Simulation summary

- Na2Cr2TiTe6 [C2/m]: r2SCAN+rVV10 volume per atom 27.7 A^3/atom
- NiPt2Cu [P4/mmm]: r²SCAN volume per atom 13.3 A^3/atom
- ordered Mg3In1.5Al0.5 [P-3m1, No. 164]: r²SCAN volume per atom 22.5 A^3/atom
- Ba2ScSbO6 [Fm-3m, No. 225]: r²SCAN volume per atom 13.9 A^3/atom
- BaSi(AsO4)2 [C2/m, No. 12]: r²SCAN volume per atom 13.4 A^3/atom
- TbP5O14 [P21/c]: r²SCAN volume per atom 12.5 A^3/atom
- Ti2NbSe6 [C2/m]: r2SCAN+rVV10 volume per atom 22.6 A^3/atom
- Li4Ti3S8 (lithium titanium sulfide) [R-3m, No. 166]: r²SCAN volume per atom 18.2 A^3/atom